Computed values

C diffusion along the coincidence interface of Cu(001) with TiN(001), matched at 13:9 surface cells, rotated by 33.7°, TiN strained by 1.5% and 1.5% / r2SCAN (remark: this method missed its lab check; an idealized interface) / energy of the substitutional C above the most stable state of C there 0.21 eV / energy of the interstitial C above the most stable state of C there 0.00 eV
interfacial diffusion of C at the Mo(110)/TiN(111) coincidence interface with Ti-terminated TiN, matched at 14:13 surface cells, rotated by 0.8°, TiN strained by 0.2% and -2.7% / PBEsol (remark: the same calculation in r2SCAN missed its lab check; an idealized interface) / energy of the substitutional C above the most stable state of C there 2.87 eV / energy of the interstitial C above the most stable state of C there 0.00 eV